Simulation summary

| Crystal | Symmetry | Case | Method | Volume per atom [A^3/atom] |
|---|---|---|---|---|
| SrYAgSe3 | Cmcm, No. 63 | - | r²SCAN+D3(BJ) | 25.2 |
| Ga2AlNSb2 | Imm2, No. 44 | - | PET-MAD-S 1.6 (machine-learned potential) | 21.2 |
| NaAg4Br5 | I4/mmm | -0.8% biaxial strain in the (001) plane | vdW-DF-C09 | 23.0 |
| ZrSnSSe3 | P3m1 | at 1.5 GPa | HSE06+D3 | 24.1 |